{"compound": "Cr4OF14", "space_group": "No. 12", "method": "r2SCAN+U+rVV10", "crystal density [g cm⁻³]": 3.74, "energy above the lowest-energy combination of other phases [meV atom⁻¹]": 83}
{"compound": "La3V4O12", "space_group": "No. 139", "method": "DFT (r2SCAN)", "crystal density [g cm⁻³]": 5.96, "energy above the lowest-energy combination of other phases [meV atom⁻¹]": 47, "energy of cohesion [eV/atom]": 6.56, "electronic DOS g(E_F) [per eV per atom]": 0.09}
{"compound": "Fe13Zr2O20", "space_group": "No. 82", "method": "DFT (r2SCAN)", "crystal density [g cm⁻³]": 5.31, "energy above the lowest-energy combination of other phases [meV atom⁻¹]": 77, "energy of cohesion [eV/atom]": 5.56}
{"compound": "AgSc2O2(PO4)", "space_group": "P42/mcm", "method": "r2SCAN+rVV10", "crystal density [g cm⁻³]": 4.53, "energy above the lowest-energy combination of other phases [meV atom⁻¹]": 228, "energy of cohesion [eV/atom]": 5.94}